Calculated properties

| Crystal | Symmetry | System | Functional | Remark | Result |
|---|---|---|---|---|---|
| trinickel silicide (Ni3Si) | Pm-3m | Rh diffusion by exchange with a vacancy, Ni-site substitutional–vacancy pair, vacancy also on the Ni site | optB86b-vdW on r2SCAN geometries | not checked against measurements | solute–vacancy binding energy (positive = attractive) 0.07 eV |
| fluorine substituting for oxygen in amorphous InGaZnO4 | - | O site, original bond lengths 1.83 Å (Ga), 1.93 Å (Zn), 1.96 Å (Zn) | HSE06 (relaxed in HSE06) | a learned potential made the glass; not checked against measurements; one site in one model; one of its charges may have a lower form; the ion has left its site, so it's more like an interstitial near a neutral vacancy; includes a lasting rearrangement of the glass | trap depth Ec − Et (+/−) -0.98 eV |
| the fifth transition state in the aqueous cleavage of the Zr-O bond of Zr(OH)2F-OZr(OH)3 (a cluster model of ZrO2) by H2O2 (keeping its O-O bond) | - | 3 further explicit waters, etchant at 1 mol/L, a path on which the metal first binds the new group; at this point: Zr-O breaks | ωB97M-V/SMD//B3LYP-D4 | - | Wiberg bond index of the Zr–O bond to the leaving group 0.05; IAO-derived charge of the zirconium center 1.78 e; q_IAO(leaving O) -0.82 e |
| a-Ga2O3 | - | O atom (bonded to 3 Ga; 2.87 Å from the defect) at an O vacancy (charge +2; the missing O was bonded to 3 Ga; nearest metals Ga at 1.9 Å, Ga at 2.2 Å, Ga at 2.9 Å, Ga at 3.0 Å and Ga at 3.2 Å) | LAK on r2SCAN geometries | such values missed their lab check; a learned potential made the glass; includes a lasting rearrangement of the glass | C_Q(¹⁷O) 6.16 MHz |